According to r²SCAN+U, FePdTeO6 (P312) has a density of 6.27 g/cm³ and an energy relative to competing phases of 66 meV per atom. According to r²SCAN+U, Li2Mn2(SO4)3 (Pbcn, No. 60) has a density of 2.82 g/cm³ and an energy relative to competing phases of 9 meV per atom. At the r2SCAN level, YTiN (Cmcm, No. 63) shows a density of 5.16 g/cm³, an energy relative to competing phases of 177 meV per atom and a cohesive energy per atom of 5.74 eV atom⁻¹. At the r²SCAN+U level, BaV6O16 (Cm) shows a density of 2.80 g/cm³ and an energy relative to competing phases of 36 meV per atom. At the r²SCAN+U level, SrLa2CoO6 (Cmc21, No. 36) shows a density of 5.36 g/cm³ and an energy relative to competing phases of 62 meV per atom. At the r2SCAN level, HfN2 (Pa-3, No. 205) shows a density of 10.26 g/cm³ and a cohesive energy per atom of 6.26 eV atom⁻¹. At the PBEsol level, UOs3B (Pm-3m, No. 221) shows a density of 18.88 g/cm³, an energy relative to competing phases of 175 meV per atom and a density of states at the Fermi level of 1.27 per eV per atom. According to r2SCAN, Ba2CrRuO6 (P-6m2, No. 187) has a density of 6.51 g/cm³, an energy relative to competing phases of 15 meV per atom and a cohesive energy per atom of 5.49 eV atom⁻¹. According to r²SCAN+rVV10, Si3BP5 (P222, No. 16) has a density of 2.74 g/cm³, an energy relative to competing phases of 82 meV per atom, a cohesive energy per atom of 4.44 eV atom⁻¹ and a density of states at the Fermi level of 0.03 per eV per atom. According to r2SCAN, SrHfSnS5 (P212121, No. 19) has a density of 4.43 g/cm³, an energy relative to competing phases of 53 meV per atom and a cohesive energy per atom of 4.72 eV atom⁻¹. At the r2SCAN level, CsKSe (Pnma, No. 62) shows a density of 3.58 g/cm³, an energy relative to competing phases of -25 meV per atom and a cohesive energy per atom of 2.67 eV atom⁻¹. According to r²SCAN+U, Li6Mn9Rh7O32 (R-3m) has a density of 5.14 g/cm³, an energy relative to competing phases of 27 meV per atom and a density of states at the Fermi level of 0.10 per eV per atom.